Computed values

1. gaseous SnCl(OEt), name: chloro(ethoxo)tin: ωB97M-V//ωB97X-D3(BJ) ground-state spin multiplicity 1
2. gaseous SiH2F2, name: difluorosilane: ωB97X-D3(BJ) zero-point energy 0.629 eV, lowest harmonic wavenumber 318 cm-1, highest harmonic wavenumber 2319 cm-1
3. W(110) (clean) vs. a-SiO₂ (4.1 OH nm⁻²), initial uptake of (cyclopentadienyl)tris(dimethylamido)hafnium after the inhibitor isopropanol (100 Pa; a full layer wherever it stays), at 10 Pa precursor: transition-state theory on rev-vdW-DF2//r²SCAN+rVV10 (no better than guessing on published processes) (remark: this method missed its lab check on sticking probabilities; first steps on ideal surfaces, not a film's selectivity; one patch of a glass that a learned potential made; the slab has a lower form; this approach missed its lab check on selectivity; uptake on SiO2 is rough; uptake on W(110) is rough) log10 of the uptake rate on W(110) over that on SiO2 (150 °C) -26.4, log10 of the uptake rate on W(110) over that on SiO2 (250 °C) -23.5, log10 of the uptake rate on W(110) over that on SiO2 (350 °C) -21.4
4. amorphous mixed oxide of indium, gallium and zinc in the atomic proportions 3:1:2, O atom (bonded to 1 In, 1 Ga and 2 Zn; 2.77 Å from the defect) at an O vacancy (charge +2; the missing O was bonded to 2 In and 1 Ga; nearest metals In at 2.2 Å, In at 2.5 Å, Ga at 3.0 Å, Ga at 3.1 Å and In at 3.3 Å): r2SCAN (remark: such values missed their lab check; a learned potential made the glass; includes a lasting rearrangement of the glass) quadrupole coupling C_Q of ¹⁷O -2.85 MHz, field-gradient asymmetry η 0.50
5. the reaction Ti(CH3NCH2)* → Ti* + CH3NCH2* on Al-terminated Al3Ti(110): rev-vdW-DF2 (remark: this method missed its lab check) activation barrier from the adsorbed reactant 1.40 eV
6. amorphous In-Ga-Zn oxide (In:Ga:Zn = 5:1:6), O atom (bonded to 2 In and 1 Ga; 2.59 Å from the defect) at interstitial H (charge -1; as H on metal; nearest metals Ga at 1.6 Å, Ga at 2.4 Å, Zn at 2.4 Å, Zn at 2.9 Å and In at 3.2 Å): r2SCAN (remark: not checked against measurements; a learned potential made the glass; usually not the lowest form at this charge; without the cell's charged background, about 0.2 eV higher per unit of positive charge; with the core hole its sign may differ) initial-state O 1s binding-energy shift (relative to its element's mean in the defect-free film) 0.27 eV, initial-state O 1s binding-energy shift (relative to the same atom without the defect) 0.01 eV
7. amorphous mixed oxide of indium, gallium and zinc in the atomic proportions 1:3:2, O atom (bonded to 2 In and 1 Zn at 1.99 to 2.09 Å), undefected host, quenched structure no. 2: r²SCAN with semicore states (remark: such values missed their lab check; a learned potential made the glass) quadrupole coupling C_Q of ¹⁷O 6.06 MHz
8. amorphous mixed oxide of indium, gallium and zinc in the atomic proportions 3:1:1, O atom (of those within 4 Å) whose 1s level changes most at an O vacancy (charge +2): LAK with a full core hole on r²SCAN geometries (remark: such values missed their lab check; a learned potential made the glass; some sites aren't minima in HSE06; some sites include a lasting rearrangement of the glass) shift of the centroid of the O K-edge absorption (relative to the same atom without the defect, mean over 16 sites) -0.06 eV, shift of the centroid of the O K-edge absorption (relative to the same atom without the defect, lowest of 16 sites) -0.32 eV, shift of the centroid of the O K-edge absorption (relative to the same atom without the defect, highest of 16 sites) 0.22 eV, scatter (1σ) of the shift of the centroid of the O K-edge absorption (over 16 sites) 0.17 eV, shift of the centroid of the O K-edge absorption (relative to the same atom without the defect, mean over the 3 sites where it's bonded to 2 In and 1 Ga) -0.07 eV, shift of the centroid of the O K-edge absorption (relative to the same atom without the defect, mean over the 3 sites where it's bonded to 3 In) -0.20 eV